Calculated properties

According to SevenNet-l3i5+D3(BJ) (machine-learned potential), Sn$_{3}$S$_{2}$Se$_{4}$ (space group P3m1) (+0.5% uniaxial strain along [0001]) has a lowest optical phonon at the zone centre (negative if imaginary) of 19.19 cm⁻¹.